Simulation summary

| crystal | space group | system | method | off-diagonal fraction κOD/κL at room temperature (phonon Boltzmann transport, MLFF) [%] | fractional four-phonon scattering rate Γ4/Γ_tot of heat-carrying phonons at room temperature from the Boltzmann transport equation (BTE) using an ML interatomic potential [%] | mean free path above which phonons carry half of the heat at room temperature (Boltzmann transport, machine-learned potential) [nm] |
|---|---|---|---|---|---|---|
| Ge1 Li2 S2 Se1 | Cmc21, #36 | temperature: 300 | Boltzmann equation in PET-MAD, on a structure that the potential relaxed and DFT didn't | 2 | 15 | 62.4 |